anatase TiO2, (100) film at -0.5% biaxial strain, space group Imma, the ideal anatase cell's axes / DFT-LDA (remark: the same calculation in r2SCAN+rVV10 missed its lab check; r2SCAN+rVV10 missed a lab check of how strain shifts anatase's soft mode) / soft phonon frequency for polarization along a: 229 cm^-1 / polar soft-mode frequency ωSM along b: 250 cm^-1 / polar soft-mode frequency ωSM along c: 352 cm^-1 / soft-mode fraction of the ionic dielectric constant along a: 0.78 / Δε_soft/ε_ion along b: 0.72 / fraction of the c-axis ionic permittivity due to the soft mode: 1
rutile GeO2, stress-free, space group P42/mnm, the ideal rutile cell's axes a ≤ b / GGA-PBEsol (remark: the same calculation in r2SCAN+rVV10 missed its lab check) / soft phonon frequency for polarization along a: 285 cm^-1 / polar soft-mode frequency ωSM along b: 285 cm^-1 / polar soft-mode frequency ωSM along c: 486 cm^-1 / soft-mode fraction of the ionic dielectric constant along a: 0.84 / Δε_soft/ε_ion along b: 0.84 / fraction of the c-axis ionic permittivity due to the soft mode: 1
CaTiO3 perovskite, (110) thin film at a biaxial misfit strain of -2%, Pnma symmetry, a ≤ b in pseudocubic notation / DFT-LDA (remark: the same calculation in r2SCAN+rVV10 missed its lab check; r2SCAN+rVV10 missed a lab check of how strain shifts anatase's soft mode) / soft phonon frequency for polarization along a: 102 cm^-1 / polar soft-mode frequency ωSM along b: 102 cm^-1 / polar soft-mode frequency ωSM along c: 191 cm^-1 / soft-mode fraction of the ionic dielectric constant along a: 0.46 / Δε_soft/ε_ion along b: 0.46 / fraction of the c-axis ionic permittivity due to the soft mode: 0.33
rock-salt MgO, (111) film clamped to the lattice of TiN, space group R-3m, pseudocubic axes a ≤ b ≤ c / r2SCAN+rVV10 (remark: this method missed its lab check; functionals give different space groups; r2SCAN+rVV10 missed a lab check of how strain shifts anatase's soft mode) / soft phonon frequency for polarization along a: 397 cm^-1 / polar soft-mode frequency ωSM along b: 397 cm^-1 / polar soft-mode frequency ωSM along c: 397 cm^-1 / soft-mode fraction of the ionic dielectric constant along a: 0.33 / Δε_soft/ε_ion along b: 0.33 / fraction of the c-axis ionic permittivity due to the soft mode: 0.33
perovskite SrTiO3:Ba (1 Ba_Sr per 4 f.u.), (111) film at +2% biaxial strain, space group Pm, pseudocubic axes a ≤ b ≤ c / GGA-PBEsol (remark: the same calculation in r2SCAN+rVV10 missed its lab check; for one orientation of the dopants; the cell is polar, so this may be a frozen ferroelectric's response; r2SCAN+rVV10 missed a lab check of how strain shifts anatase's soft mode; omits the quantum motion that keeps real SrTiO3 non-polar) / soft phonon frequency for polarization along a: 116 cm^-1 / polar soft-mode frequency ωSM along b: 84 cm^-1 / polar soft-mode frequency ωSM along c: 84 cm^-1 / soft-mode fraction of the ionic dielectric constant along a: 0.15 / Δε_soft/ε_ion along b: 0.21 / fraction of the c-axis ionic permittivity due to the soft mode: 0.21
rutile TiO2 supercell (8 formula units) with 2 Sc substituting for Ti and 2 F for O, lowest-energy configuration in the search, zero-stress geometry, symmetry P1, a ≤ b along the parent rutile axes / DFT-LDA (remark: the same calculation in r2SCAN+rVV10 missed its lab check; the cell is polar, so this may be a frozen ferroelectric's response; undoped rutile TiO2 comes out much too soft) / soft phonon frequency for polarization along a: 96 cm^-1 / polar soft-mode frequency ωSM along b: 91 cm^-1 / polar soft-mode frequency ωSM along c: 269 cm^-1 / soft-mode fraction of the ionic dielectric constant along a: 0.20 / Δε_soft/ε_ion along b: 0.19 / fraction of the c-axis ionic permittivity due to the soft mode: 0.40
rutile-type TiO2 with 2 In and 1 W substituted on the Ti sublattice per 8-formula-unit cell, energetically preferred among the configurations studied, free of stress, space group No. 44 (Imm2), a ≤ b (ideal rutile host axes) / r2SCAN+rVV10 (remark: this method missed its lab check; the cell is polar, so this may be a frozen ferroelectric's response; undoped rutile TiO2 comes out much too soft) / soft phonon frequency for polarization along a: 66 cm^-1 / polar soft-mode frequency ωSM along b: 66 cm^-1 / polar soft-mode frequency ωSM along c: 74 cm^-1 / soft-mode fraction of the ionic dielectric constant along a: 0.64 / Δε_soft/ε_ion along b: 0.64 / fraction of the c-axis ionic permittivity due to the soft mode: 0.27
superlattice built from repeated rutile TiO2/GeO2 (001) bilayers, space group P-421m, 2 cation layers alternating with 2, stress-free, rutile prototype axes with b ≥ a / r2SCAN+rVV10 (remark: this method missed its lab check; undoped rutile TiO2 comes out much too soft) / soft phonon frequency for polarization along a: 83 cm^-1 / polar soft-mode frequency ωSM along b: 83 cm^-1 / polar soft-mode frequency ωSM along c: 365 cm^-1 / soft-mode fraction of the ionic dielectric constant along a: 0.81 / Δε_soft/ε_ion along b: 0.81 / fraction of the c-axis ionic permittivity due to the soft mode: 0.97